First-principles data

Compound, Symmetry, Functional, Formation energy per atom [eV atom⁻¹]
CuMg5O6, C2/m, r²SCAN, -2.56